* isolated P adatom on Ir(111): r²SCAN+rVV10 d(ad–Ir), shortest, most stable site 2.30 Å, height above the topmost atom of the clean surface at the most stable adsorption site 1.74 Å, Bader charge q in the most favorable site 0.22 e, magnitude of the Hirshfeld atomic spin population N↑ − N↓ of the adatom at the minimum-energy site 0.00 μB, ΔE$_{hcp}$-fcc 0.006 eV